Compound, System, Theory, Remark, "log₁₀ A (pre-exponential factor A in s⁻¹, with zero-point correction, 900 °C)"
Si30C10O55H30 supercell representing OSG (SiCOH) with 1 terminal methyl per 3 Si, "reaction Si-CH3 + HBr → Si-Br + CH4 of one molecule with one Si-CH3 bond, site selected as typical, Si–C distance 1.83 Å, first shell of 3 O and 1 C for the attacked Si, 3 H and 1 Si for the leaving C, Si–C–neighbor angles 109°, 111°, 112°", transition-state theory on r2SCAN+rVV10, not checked against measurements; the glass is a bond-switching model; no tunnelling or back reaction, 12.1